Calculated properties

* NbCo3B2 [P6/mmm]: HSE06 mean atomic volume 9.6 Å³ per atom
* cubic barium chromium niobium oxide Ba2CrNbO6 [Fm-3m, No. 225], uniaxial [111] strain of +0.8%: PBEsol (remark: not the ground state) mean atomic volume 12.8 Å³ per atom